PBEsol run on Ca₂V₂O₇ [C2/m, no. 12] finished: compression modulus = 77 GPa
HSE06 run on Mo₆RuAl [Pm3̄, no. 200] finished: cell volume per atom = 15.0 Å³/atom
MN15 run on Zn₂SnGeP₄ [I4̄, no. 82] finished: theoretical VBM–CBM gap = 3.20 eV
HSE06 run on Na₂Li₂SrP₂ [R3̄m, no. 166] finished: cell volume per atom = 20.8 Å³/atom